## HfO2 (space group P21/c), baddeleyite structure, axes a < b < c, β = 100°, in uniaxial strain normal to (100), lateral lattice held
PBEsol results
remark: not checked against measurements; in r2SCAN an instability sets in before the peak
ideal strength under uniaxial strain (first maximum of the true stress): 33.3 GPa
ε_eng at peak tensile stress: 11.6 %